## low-density a-InGaZnO4 (ρ = 4.75 g/cm³), O atom (neighbours Ga at 1.89 Å (which has 5 O), Zn at 1.97 Å (4 O), In at 2.04 Å (5 O)), pristine, quenched model 7
LAK ΔSCF on r2SCAN geometries results
remark: not checked against measurements; a learned potential made the glass
XPS chemical shift ΔE_b of the O 1s level relative to its mean in the defect-free film: -0.34 eV

## amorphous Ga-Zn-O with Ga:Zn = 1:5, O atom (neighbours Ga at 1.79 Å (which has 4 O), Zn at 1.92 Å (3 O), Zn at 1.93 Å (4 O); 2.71 Å from the defect) at an O vacancy (charge 0; the missing O was bonded to 1 Ga and 2 Zn; nearest metals Ga at 1.6 Å, Zn at 1.6 Å, Zn at 1.7 Å, Zn at 3.2 Å and Ga at 3.3 Å)
LAK ΔSCF on r2SCAN geometries results
remark: not checked against measurements; a learned potential made the glass
XPS chemical shift ΔE_b of the O 1s level relative to its mean in the defect-free film: 0.19 eV

## TiN(001)/m-HfO2(010)/TiN(001) stack, O atom (bonded to 3 Hf at 2.01 to 2.25 Å; 2.8 Å from the defect's centre; 3.0 Å into the monoclinic HfO2(010) from the electrode's outer plane) at a Ti vacancy (in the electrode's outer plane) in a stack
r2SCAN ΔSCF results
remark: atoms' shifts narrowly missed their lab check; one small model of the interface; the stack has a lower, rebuilt form
change in the same atom's O 1s binding energy on introducing the defect: -0.07 eV

## SiO2/4H-SiC structure with polar interfaces, O atom (bonded to 1 H at 0.98 Å and 2 Si at 1.76 Å; 4.2 Å from the defect's centre; 4.3 Å into the amorphous SiO2 from the interface at the Si face (0001) of 4H-SiC) at an O vacancy (charge +2; 3.8 Å into the amorphous SiO2 from the interface at the C face (000-1) of 4H-SiC) in a stack
PBEsol ΔSCF on HSE06 geometries results
remark: atoms' shifts narrowly missed their lab check; one small model of the interface; atoms move off their sites; not converged with the cell's size
O 1s core-electron binding energy shift (ΔCEBE), zeroed at the interior average of the amorphous SiO2 film without the defect: 3.68 eV
O 1s core-level shift in the initial-state approximation, relative to the average for atoms inside the amorphous SiO2 in the absence of the defect: 3.58 eV

## bare Mo(110) surface, O atom (bonded to H and C, and to 2 Mo of the surface) of intact adsorbed hexafluoroacetylacetone (enol), adsorbate coverage of 0.89 per nm²
r2SCAN ΔSCF on r2SCAN+rVV10 geometries results
remark: not checked against measurements
core-level O 1s binding-energy shift (relative to O bonded to H and C in gaseous Hhfac, after adding the adsorbate-free surface's work function): -1.87 eV
initial-state part of the O 1s shift (relative to O bonded to H and C in gaseous Hhfac, after adding the adsorbate-free surface's work function): 0.87 eV
final-state (screening) part of the O 1s shift (relative to O bonded to H and C in gaseous Hhfac, after adding the adsorbate-free surface's work function): -2.74 eV

## low quartz (SiO2), As–vacancy defect pair (As_Si–V_Si), charge -3, atom: O with 1 As at 1.61 Å, 1.6 Å from the defect
HSE06 ΔSCF on r2SCAN geometries results
remark: such values missed their lab check; an unsure alignment
O 1s core-level binding energy shift from the defect-free crystal: -3.67 eV

## Al2O3/SiO2/Si(001), O atom (bonded to 2 Si at 1.61 to 1.65 Å with an angle of 138°; 3.4 Å from the defect's centre; 0.8 Å into the amorphous SiO2 from the Si/SiO2 interface at the channel's lower face) at a Si dangling bond (backed by three Si) (charge 0; spin moment 1 μB; 0.7 Å into the Si from the Si/SiO2 interface at the channel's lower face) in a stack
r2SCAN ΔSCF on HSE06 geometries results
remark: atoms' shifts narrowly missed their lab check; one small model of the interface; the mean of any spin-split line
change in the same atom's O 1s binding energy on introducing the defect: -0.02 eV

## amorphous In-Ga-O with In:Ga = 1:5, O atom (of a hydroxyl; neighbours Ga at 1.88 Å (which has 4 O), In at 2.14 Å (6 O); H at 0.973 Å; 0.97 Å from the defect) at interstitial H (charge +1; as a hydroxyl; nearest metals Ga at 2.4 Å, Ga at 2.6 Å, In at 2.7 Å, Ga at 2.9 Å and Ga at 3.6 Å)
LAK ΔSCF on r2SCAN geometries results
remark: a learned potential made the glass; without the cell's charged background, about 0.2 eV higher per unit of positive charge
XPS chemical shift ΔE_b of the O 1s level relative to its mean in the defect-free film: 1.73 eV

## clean (0001) surface of hexagonal La2O3, surface O atom (bonded to 6 La; 2.1 Å below the surface's top heavy atom; one of 9 alike)
PBEsol ΔSCF on r2SCAN+rVV10 geometries results
remark: its lab check passed, but had no case like this; the substrate's O line converged slowly; a little less sure, as it converged slowly
O 1s core-level shift with respect to the substrate line: -0.25 eV

## amorphous In-Ga-Zn oxide (In:Ga:Zn = 1:3:6), O atom (neighbours Ga at 1.79 Å (which has 4 O), Zn at 1.96 Å (3 O), In at 2.14 Å (5 O); 2.43 Å from the defect) at interstitial H (charge -1; as H on metal; nearest metals Zn at 1.7 Å, In at 1.8 Å, In at 2.7 Å, Zn at 3.3 Å and In at 3.4 Å)
HSE06 ΔSCF on r2SCAN geometries results
remark: not checked against measurements; a learned potential made the glass; usually not the lowest form at this charge; without the cell's charged background, about 0.2 eV higher per unit of positive charge
XPS chemical shift ΔE_b of the O 1s level relative to its mean in the defect-free film: -0.29 eV

## amorphous form of In2O3, O atom (neighbours In at 2.10 Å (which has 4 O), In at 2.12 Å (5 O), In at 2.21 Å (5 O); 2.67 Å from the defect) at an O vacancy holding one H (charge +1; as H on metal; the missing O was bonded to 3 In; nearest metals In at 2.2 Å, In at 2.2 Å, In at 2.3 Å, In at 3.8 Å and In at 3.8 Å)
LAK ΔSCF on r2SCAN geometries results
remark: not checked against measurements; a learned potential made the glass; without the cell's charged background, about 0.2 eV higher per unit of positive charge
XPS chemical shift ΔE_b of the O 1s level relative to its mean in the defect-free film: 0.02 eV

## cubic Y2O3, Sb replacing Y, charge +2, on the Y site with 6 O at 2.28 Å, atom: O with 1 Sb at 2.03 Å and 3 Y at 2.35 to 2.43 Å, 2.0 Å from the defect
HSE06 ΔSCF on r2SCAN geometries results
remark: such values missed their lab check
O 1s core-level binding energy shift from the defect-free crystal: 1.35 eV

## In-Ga-Zn oxide (amorphous, 1:3:2 metal atomic ratio), O atom (neighbours Ga at 1.88 Å (which has 4 O), Ga at 1.98 Å (4 O), Zn at 2.03 Å (4 O); 2.73 Å from the defect) at interstitial H (charge -1; as H on metal; nearest metals Ga at 1.6 Å, Zn at 2.0 Å, Ga at 2.6 Å, Ga at 2.9 Å and Ga at 3.0 Å)
r2SCAN ΔSCF results
remark: not checked against measurements; a learned potential made the glass; usually not the lowest form at this charge; without the cell's charged background, about 0.2 eV higher per unit of positive charge
XPS chemical shift ΔE_b of the O 1s level relative to its mean in the defect-free film: -0.06 eV

## amorphous In-Ga-O with In:Ga = 1:1, O atom (neighbours Ga at 1.92 Å (which has 5 O), In at 2.15 Å (6 O), In at 2.22 Å (6 O), In at 2.28 Å (6 O)), pristine, quenched model 1
LAK ΔSCF on r2SCAN geometries results
remark: not checked against measurements; a learned potential made the glass
XPS chemical shift ΔE_b of the O 1s level relative to its mean in the defect-free film: 0.03 eV

## amorphous HfO2 between TaN(001) electrodes, O atom (bonded to 4 Hf at 2.14 to 2.81 Å and 1 Ta at 2.16 Å; 2.0 Å into the amorphous HfO2 from the electrode's outer plane) in a stack
LAK ΔSCF on r2SCAN geometries results
remark: atoms' shifts narrowly missed their lab check; one small model of the interface; the shift's zero is unsure by a few tenths of an eV
O 1s CLS vs. mean BE in a-HfO2 at 3–5.5 Å from the metal: -0.41 eV

## In-Ga-Zn oxide (amorphous, 3:1:2 metal atomic ratio), O atom (of a hydroxyl; neighbours Zn at 1.99 Å (which has 4 O), Zn at 2.04 Å (3 O), In at 2.40 Å (6 O); H at 0.995 Å; 1.0 Å from the defect) at interstitial H (charge -1; as a hydroxyl; nearest metals Zn at 2.4 Å, Zn at 2.4 Å, Zn at 2.5 Å, In at 2.8 Å and In at 2.9 Å)
HSE06 ΔSCF on r2SCAN geometries results
remark: a learned potential made the glass; metals trap two of the electrons, and in HSE06 such forms are almost never as stable as charge +1; without the cell's charged background, about 0.2 eV higher per unit of positive charge
XPS chemical shift ΔE_b of the O 1s level relative to its mean in the defect-free film: 0.78 eV

## bare RuAl(110), O atom (bonded to H and C, and to Ru of the surface) of intact adsorbed HCOOH, coverage 1.00 per nm²
RPBE ΔSCF on r2SCAN+rVV10 geometries results
remark: not checked against measurements; at best metastable, as a reacted form is lower
XPS chemical shift of O 1s vs. O bonded to H and C in the free HCOOH molecule, corrected by adding the adsorbate-free surface's work function: -2.78 eV

## amorphous SiO2 capacitor with TiN(001) electrodes and 1.7 excess O atoms per nm², O atom (bonded to 1 Si at 1.63 Å and 1 Ti at 1.89 Å with an angle of 103°; 3.0 Å from the defect's centre; 2.1 Å into the amorphous SiO2 from the electrode's outer plane) at C on O's site (2.7 Å into the amorphous SiO2 from the electrode's outer plane) in a stack
LAK ΔSCF on r2SCAN geometries results
remark: atoms' shifts narrowly missed their lab check; one small model of the interface; atoms move off their sites
change in the same atom's O 1s binding energy on introducing the defect: -2.35 eV

## amorphous Ga-Zn-O with Ga:Zn = 1:2, O atom (neighbours Ga at 1.81 Å (which has 4 O), Zn at 1.92 Å (4 O), Zn at 1.94 Å (4 O)), pristine, quenched model 1
r2SCAN ΔSCF results
remark: not checked against measurements; a learned potential made the glass
XPS chemical shift ΔE_b of the O 1s level relative to its mean in the defect-free film: -0.76 eV

## GaN(0001)–Al2O3 interface structure, O atom (bonded to 3 Al at 1.74 to 1.87 Å; 3.6 Å from the defect's centre; 2.9 Å into the amorphous Al2O3 from the interface at the Ga face (0001) of GaN) at an O vacancy (charge +2; 2.7 Å into the amorphous Al2O3 from the interface at the Ga face (0001) of GaN) in a stack
HSE06 ΔSCF results
remark: atoms' shifts narrowly missed their lab check; one small model of the interface; the glass has partly ordered; includes a wider rearrangement of the stack; atoms move off their sites
change in the same atom's O 1s binding energy on introducing the defect: 1.21 eV

## In-Ga-Zn oxide (amorphous, 2:1:1 metal atomic ratio), O atom (neighbours Zn at 1.90 Å (which has 4 O), Zn at 1.96 Å (4 O), In at 2.15 Å (5 O), In at 2.51 Å (6 O); 2.7 Å from the defect) at an O vacancy holding one H (charge +1; as H on metal; the missing O was bonded to 3 In and 1 Zn; nearest metals In at 1.9 Å, In at 2.5 Å, Zn at 2.6 Å, In at 2.7 Å and In at 3.3 Å)
HSE06 ΔSCF on r2SCAN geometries results
remark: not checked against measurements; a learned potential made the glass; includes a lasting rearrangement of the glass; without the cell's charged background, about 0.2 eV higher per unit of positive charge
XPS chemical shift ΔE_b of the O 1s level relative to its mean in the defect-free film: 0.08 eV

## In-Ga-Zn oxide (amorphous, 4:2:3 metal atomic ratio), O atom (neighbours In at 2.01 Å (which has 5 O), In at 2.12 Å (6 O), In at 2.20 Å (5 O); 2.64 Å from the defect) at an O vacancy holding one H (charge -1; as H on metal; the missing O was bonded to 2 In and 1 Ga; nearest metals In at 1.9 Å, In at 2.1 Å, Ga at 2.9 Å, In at 3.1 Å and Ga at 3.2 Å)
LAK ΔSCF on r2SCAN geometries results
remark: not checked against measurements; a learned potential made the glass; it may ionize in a larger cell; metals trap two of the electrons, and in HSE06 such forms are almost never as stable as charge +1; includes a lasting rearrangement of the glass; without the cell's charged background, about 0.2 eV higher per unit of positive charge
XPS chemical shift ΔE_b of the O 1s level relative to its mean in the defect-free film: -0.62 eV

## clean m-ZrO2(-111), O atom (in ClMoO2; bonded to Mo, and to Zr of the surface; one of 2 alike) of the adsorbed product of the step MoO2Cl2 → MoO2Cl* + Cl*, adsorbate coverage of 0.75 per nm²
r2SCAN ΔSCF on r2SCAN+rVV10 geometries results
remark: not checked against measurements; the product may have lower forms
ΔE_B(O 1s) relative to Mo-bonded O in MoO2Cl2 gas: -2.12 eV
initial-state component of the O 1s binding energy shift with respect to O bound to Mo in gaseous MoO2Cl2: -0.53 eV
screening contribution to the O 1s binding energy shift with respect to O bound to Mo in gaseous MoO2Cl2: -1.59 eV

## alpha-Al2O3 (R-3c), Cl on O's site next to interstitial O, charge -1, atom: O with 4 Al at 1.86 to 1.92 Å and 3 O at 2.13 to 2.26 Å, part of the defect
r2SCAN ΔSCF results
remark: such values missed their lab check
O 1s core-level binding energy shift from the defect-free crystal: -1.80 eV
initial-state contribution to the O 1s core-level shift relative to the perfect crystal: -1.83 eV
final-state term of the O 1s CLS (referenced to the defect-free bulk): 0.03 eV